First-principles data

GGA-PBEsol gives a nanosheet of Bi2Sb2Te3Se3 (biaxially strained in plane by +0.8%) an electron affinity of 5.04 eV.